First-principles data

r2SCAN run on Ba5CuC2O2 (Pm) finished: crystallographic density D_x = 4.60 g/cc, energy above the convex hull of competing phases = 52 meV atom⁻¹, cohesive energy = 4.61 eV atom⁻¹, density of states at the Fermi energy = 0.22 per eV per atom
r2SCAN run on TiSi₃ (P2₁/c, #14) finished: crystallographic density D_x = 3.47 g/cc, energy above the convex hull of competing phases = 73 meV atom⁻¹, cohesive energy = 5.01 eV atom⁻¹, density of states at the Fermi energy = 0.22 per eV per atom
r2SCAN+U run on CsCuMgF6 (Cm) finished: crystallographic density D_x = 4.20 g/cc, energy above the convex hull of competing phases = 8 meV atom⁻¹
r2SCAN+rVV10 run on RuBiLaO₅ (P-1, #2) finished: crystallographic density D_x = 8.09 g/cc, energy above the convex hull of competing phases = 15 meV atom⁻¹, cohesive energy = 5.54 eV atom⁻¹
r2SCAN+rVV10 run on NbSeF₂ (P4/mmm, #123) finished: crystallographic density D_x = 4.42 g/cc, energy above the convex hull of competing phases = 83 meV atom⁻¹, cohesive energy = 5.16 eV atom⁻¹
r2SCAN run on Co2Ga3 (P-4c2) finished: crystallographic density D_x = 8.05 g/cc, energy above the convex hull of competing phases = 189 meV atom⁻¹, cohesive energy = 3.60 eV atom⁻¹, density of states at the Fermi energy = 0.55 per eV per atom
r2SCAN+rVV10 run on Mg₃Y₂P₄ (P2/m, #10) finished: crystallographic density D_x = 3.31 g/cc, energy above the convex hull of competing phases = 30 meV atom⁻¹, cohesive energy = 4.41 eV atom⁻¹, density of states at the Fermi energy = 0.03 per eV per atom
r2SCAN run on TlYNbO2 (P1) finished: crystallographic density D_x = 7.67 g/cc, energy above the convex hull of competing phases = 130 meV atom⁻¹, density of states at the Fermi energy = 0.26 per eV per atom
r2SCAN run on GaMo₂TaB₄ (Pmmm, #47) finished: crystallographic density D_x = 9.77 g/cc, energy above the convex hull of competing phases = 59 meV atom⁻¹, cohesive energy = 6.34 eV atom⁻¹, density of states at the Fermi energy = 0.27 per eV per atom
PBEsol run on Pd₂CoTe₂ (C2, #5) finished: crystallographic density D_x = 9.08 g/cc, energy above the convex hull of competing phases = 125 meV atom⁻¹, density of states at the Fermi energy = 0.74 per eV per atom
r2SCAN+rVV10 run on PtMn₂Te (I4/mmm, #139) finished: crystallographic density D_x = 8.81 g/cc, energy above the convex hull of competing phases = 126 meV atom⁻¹, cohesive energy = 4.42 eV atom⁻¹, density of states at the Fermi energy = 0.62 per eV per atom
r2SCAN run on IrNiMoSi₂ (Pmc2₁, #26) finished: crystallographic density D_x = 9.76 g/cc, energy above the convex hull of competing phases = 185 meV atom⁻¹, cohesive energy = 5.76 eV atom⁻¹, density of states at the Fermi energy = 0.67 per eV per atom
r2SCAN run on Mo₂Zn₃N₄ (P3m1, #156) finished: crystallographic density D_x = 7.47 g/cc, energy above the convex hull of competing phases = 23 meV atom⁻¹, cohesive energy = 4.24 eV atom⁻¹, density of states at the Fermi energy = 0.04 per eV per atom
r2SCAN+U run on SrFe5OsO11 (P63mc) finished: crystallographic density D_x = 6.07 g/cc, energy above the convex hull of competing phases = 19 meV atom⁻¹
r2SCAN+rVV10 run on GaRhYSb₃ (P4/nmm, #129) finished: crystallographic density D_x = 7.29 g/cc, energy above the convex hull of competing phases = 217 meV atom⁻¹, cohesive energy = 4.16 eV atom⁻¹, density of states at the Fermi energy = 0.38 per eV per atom
r2SCAN run on CaPb(BO3)2 (R-3) finished: crystallographic density D_x = 5.20 g/cc, energy above the convex hull of competing phases = -11 meV atom⁻¹, cohesive energy = 5.79 eV atom⁻¹
r2SCAN+U run on PtNi₂CuO₅ (C2/m, #12) finished: crystallographic density D_x = 8.02 g/cc, energy above the convex hull of competing phases = 70 meV atom⁻¹, density of states at the Fermi energy = 0.19 per eV per atom
r2SCAN+rVV10 run on Sn₂SbO₆ (P-1, #2), nonmagnetic calculation finished: crystallographic density D_x = 6.85 g/cc, cohesive energy = 4.78 eV atom⁻¹
r2SCAN run on Fe₂CuTlSe₂S₂ (Pm, #6) finished: crystallographic density D_x = 5.00 g/cc, cohesive energy = 3.75 eV atom⁻¹
r2SCAN run on TcTiO₄ (Cmmm, #65) finished: crystallographic density D_x = 5.40 g/cc, energy above the convex hull of competing phases = 12 meV atom⁻¹, cohesive energy = 6.20 eV atom⁻¹
r2SCAN run on Al₂Ga₂Mn₃ (C2/m, #12) finished: crystallographic density D_x = 6.01 g/cc, energy above the convex hull of competing phases = 37 meV atom⁻¹, cohesive energy = 3.45 eV atom⁻¹, density of states at the Fermi energy = 0.38 per eV per atom
r2SCAN+rVV10 run on ordered Mg₀.₂₅Hg₀.₇₅O (C2/m, #12) finished: crystallographic density D_x = 10.02 g/cc, energy above the convex hull of competing phases = 58 meV atom⁻¹, cohesive energy = 2.96 eV atom⁻¹
r2SCAN run on Sr₂O₄ (C2/m, #12) finished: crystallographic density D_x = 3.90 g/cc, energy above the convex hull of competing phases = 216 meV atom⁻¹, cohesive energy = 4.37 eV atom⁻¹; vs measured: Sr2O4 (I4/mmm): density 4.78 g/cm³
r2SCAN run on K2Ba3Fe8Co2As10 (C2/m) finished: crystallographic density D_x = 5.66 g/cc, energy above the convex hull of competing phases = 14 meV atom⁻¹, cohesive energy = 3.89 eV atom⁻¹, density of states at the Fermi energy = 0.12 per eV per atom